First-principles data

A free-standing 1.13 nm thick (112) film of NbAs in I41md (10 atomic layers, unlike faces with the top one Nb-terminated, with 3.2 O atoms/nm² adsorbed in an ordered layer on the top face) was studied in PBEsol on rescaled r2SCAN geometries (remark: functionals differ widely on its moments), where its density of states at the Fermi energy per conductor atom equals 0.493 states/(eV atom). A free-standing (111) nanofilm (thickness 1.8 nm) of Ni in Fm-3m (thickness of 9 atomic planes) was studied in RPBE on rescaled PBEsol geometries, where its density of states at the Fermi level equals 1.71 states/(eV atom). Within r2SCAN, a suspended 0.97 nm diameter [0001]-oriented nanowire of Pd2Al3 in P-3m1 (Al14Pd10 per period, 24 atoms in total) is found to have a density of states at the Fermi level of 0.431 states/(eV atom). Within PBEsol on rescaled r2SCAN geometries, a suspended 1.09 nm diameter [110]-oriented nanowire of Ru2Al3 in I4/mmm (Al18Ru12 per period, 30 atoms in total) (remark: functionals differ widely on its moments; its moments gain little, and may vanish with more k-points) is found to have a density of states at the Fermi level of 0.566 states/(eV atom). Within RPBE on rescaled r2SCAN geometries, a free-standing (0001) nanofilm (thickness 1.28 nm) of WC in P-6m2 (9 atomic layers, W-terminated on both sides, ordered O adlayer of 6.8 atoms/nm² on the top surface) is found to have a density of states at the Fermi energy per conductor atom of 0.188 states/(eV atom). Within RPBE on rescaled r2SCAN geometries, a suspended 1.71 nm diameter [110]-oriented nanowire of TiAl in P4/mmm (Miller indices of the 4-atom cell, 40 atoms per periodic unit, composition Al20Ti20) is found to have a density of states at the Fermi level of 1.01 states/(eV atom). A free-standing (0001) nanofilm (thickness 1.3 nm) of TaN in P-6m2 (9 atomic layers, Ta-terminated on both sides, ordered H adlayer of 6.7 atoms/nm² on the top surface) was studied in RPBE on rescaled r2SCAN geometries (remark: a slightly lower magnetic state may exist), where its density of states at the Fermi energy per conductor atom equals 0.235 states/(eV atom). A free-standing 1.52 nm diameter [100] nanowire of ScAl in Pm-3m (32 atoms per repeat, as Al16Sc16) was studied in r2SCAN (remark: magnetic here, unlike the bulk, perhaps spuriously), where its density of states at the Fermi level equals 0.503 states/(eV atom). Randomly placed Sn atoms on Ta sites in Ta in Im-3m (6.0 per 100 lattice sites) was studied in PBEsol, where its density of states at the Fermi level equals 1.1 states/(eV atom). the amorphous phase of Co35Al65 (liquid-quenched, initial magnetic moments all aligned) was studied in PBEsol (remark: a learned potential made the glass), where its N(EF) equals 0.50 states/(eV atom). Randomly distributed Ru_Hf substitutional defects in HfN in Fm-3m (Hf-site fraction 6%, overall site fraction 2.9/100) was studied in LDA on PBEsol geometries (remark: many defects may have changed form on relaxing), where its density of states at the Fermi level equals 0.30 states/(eV atom). Within PBEsol on rescaled r2SCAN geometries, a suspended 2.3 nm diameter [110]-oriented nanowire of Au in Fm-3m (69 atoms/cell) is found to have a density of states at the Fermi level of 0.339 states/(eV atom).